{"compound": "W", "space_group": "Im-3m", "system": "randomly placed Pt atoms on W sites, 12.0 per 100 lattice sites", "method": "r2SCAN on PBEsol geometries", "rough share of the projected density of states at the Fermi level (on W) [%]": 85, "rough share of the projected density of states at the Fermi level (on Pt) [%]": 15}
{"compound": "TiSi2", "space_group": "Fddd, no. 70", "system": "random substitution of silicon by sulfur, 11.9 defects per 100 lattice sites, i.e. 18% of the Si sublattice", "method": "r2SCAN on PBEsol geometries", "rough share of the projected density of states at the Fermi level (on Ti) [%]": 77, "rough share of the projected density of states at the Fermi level (on Si) [%]": 17, "rough share of the projected density of states at the Fermi level (on S) [%]": 6}
{"compound": "CoSi2", "space_group": "Fm-3m, no. 225", "system": "random substitution of silicon by cobalt, 18% of Si sites or 12.1 defects per 100 total sites, initial magnetic moments parallel", "method": "DFT-PBEsol", "rough share of the projected density of states at the Fermi level (on Co) [%]": 93, "rough share of the projected density of states at the Fermi level (on Si) [%]": 7}